compound	space group	functional	L*	redness (a*)	CIELAB yellow-blue coordinate b*	CIELAB chroma
Y₃MgO	Pm-3m	DFT-r2SCAN	77	-7	0.00	7
TaNi₂Te₂Se	P2₁/m	r2SCAN+rVV10	70	2	-2	3
Mg2RhPt5	Pbam	DFT-r2SCAN	86	0.00	2	2
LaPd₂Au	R-3m	DFT-r2SCAN	73	2	0.00	2